TaFeCoPb in F4̄3m was studied in r2SCAN+rVV10, where its E_form equals 0.25 eV per atom.
ZnGa₂GeO₆ in P3̄m1 was studied in BEEF-vdW, where its E_form equals -1.59 eV per atom.
Within HSE06, CuSiP2 in I-42d is found to have an E_form of -0.10 eV per atom.
Within HSE06, AgCd2GaO4 in Pmn21 is found to have an E_form of -1.14 eV per atom.
Zn3STe2 in P63mc was studied in PBEsol, where its E_form equals -0.47 eV per atom.
TaV2Mn in Immm was studied in r2SCAN+rVV10, where its E_form equals -0.09 eV per atom.
Within PBEsol, Rb₂HfBr₆ in I4/m is found to have an E_form of -1.78 eV per atom.
Within r2SCAN, Na3LiSr2Se4 in Cm is found to have an E_form of -1.70 eV per atom.